Calculated properties

Cd substituting for Zn in HfZnAl2 (space group P4/mmm) (1 in 8) was studied in DFT-r2SCAN, where its mean density of states in a window of roughly ±0.4 eV centred on EF equals 0.241 states/eV per atom.
A two-dimensional structure of trigonal O2Sn (space group No. 164) (1-layer) was studied in HSE06@PBE, where its electron affinity (EA) equals 5.2 eV. As measured, O2Sn (P42/mnm) has an electron affinity of 4.8 eV.
monoclinic In5Rh2 (space group No. 12) was studied in DFT-r2SCAN, where its mean density of states in a window of roughly ±0.2 eV centred on EF equals 0.289 states/eV per atom.
Within N12, B_i⁰ in hexagonal Ir3LaZn2 (space group No. 191) (36-atom simulation cell) is found to have a mean density of states in a window of roughly ±0.4 eV centred on EF of 0.720 states/eV per atom.
the (100) orthorhombic Sn2Ta surface (space group No. 70) (8.4 Å thick layer) was studied in DFT-r2SCAN, where its average nearest-neighbor distance equals 2.805 Å, its height difference between the highest and lowest nuclei in the film equals 7.232 Å and its min. internuclear distance equals 2.746 Å.
Within DFT-PBEsol, Eu_Al (site 2 of 3) in rhombohedral Al3Ga5N8 (space group No. 160) (11.1% Eu-doped) is found to have a unit cell dimension a of 3.179 Å, a unit cell dimension c of 62.13 Å, an average distance from the impurity site to the 4 nearest atoms of 2.236 Å and a relative change in mean atomic volume of 2.595 %.
Within DFT-PBEsol, V_As⁰ (site 3 of 3) in triclinic As3Ga7P2Sb2 (space group No. 1) (28-atom simulation cell) (remark: doubtful) is found to have a net spin magnetic moment per cell of 0.330 Bohr magnetons and a largest local spin magnetic moment μ_spin of 0.060 Bohr magnetons.
Within DFT-HSE06, the (110) orthorhombic Al2GaP3 surface (space group No. 20) (10.4 Å thick layer) is found to have an average nearest-neighbor distance of 2.317 Å, a height difference between the highest and lowest nuclei in the film of 9.525 Å and a min. internuclear distance of 2.277 Å.